We ran r2SCAN meta-GGA on antipolar orthorhombic (Pbca) HfO2 with Sc on 6.25% of the cation sites and compensating vacancies on 1.56% of the O sites (clamped to the polar phase's (001) plane at -2% biaxial strain, in its own lowest orientation, one quasi-random Hf30Sc2O63 cell) (remark: not checked against measurements) and found that its relative energy (polar Pca2_1 film = 0) is -43.4 meV per formula unit.